Calculated properties

[optB88-vdW] Cd5HgO6 [C2/m], +1.6% biaxial strain in the (001) plane: density of electronic states g(E) within roughly 0.4 eV on either side of the Fermi level = 0.308 states/eV per atom, energy difference ΔE with respect to the unstrained lattice = 4.202 meV atom⁻¹, average in-plane normal stress (+ tensile, − compressive) = 3.029 GPa
[PBEsol] Li3TaO4 [Pmn2_1, no. 31], 5 GPa: CBM effective mass = 1.02 mₑ
[optB88-vdW] LiBa4Bi3O12 [Im-3m, no. 229], +2% [111] uniaxial strain, lateral dimensions fixed: calculated lowest direct band-gap energy E_dir = 0.663 eV
[r2SCAN] Sc5Pt4Si [P4/mmm]: theoretical density = 9.608 g/cm³, mean NN distance = 2.836 Å, lattice parameter a = 3.308 Å, unit cell dimension c = 16.32 Å, mean bond length between the Si site and its 8 nearest neighbours = 2.848 Å